We ran r2SCAN on antimony at the aluminum position in AlNTi2 [P63/mmc] and found that its q_Bader(Sb) is -1.57 e, its Sb magnetic moment is 0 μ_B, its relaxation volume ΔV_rel is 2.8 Å3, its shortest Sb-Ti interatomic distance is 2.83 Å and its shortest Sb-Al interatomic distance is 3.09 Å.
We ran r2SCAN on r2SCAN+rVV10 geometries on a Sb atom (in C2H6NSb; bonded to N, and to 2 O of the surface) of the adsorbed product of the step O-H* + O-Sb(NMe2)2* → (O)2Sb(NMe2)* + HNMe2 (earlier: Sb(NMe2)3 binds at O-H and loses NMe2 as HNMe2) on OH-terminated amorphous SiO2 (4.1 OH nm⁻²) (at a coverage of 0.69/nm²) (remark: one small patch, and a learned potential made the glass; the surface is metastable, as it has a lower form; the product may have lower forms) and found that its ground-state Bader charge of Sb is 1.89 e.
We ran r2SCAN on an excess Sb atom in non-crystalline La2O3 (defect charge +3, energetically preferred site of each cell, arithmetic mean over cells) (remark: a learned potential made the glass) and found that its QTAIM charge of Sb is 1.78 e and its total spin magnetic moment is 0.0 μ_B.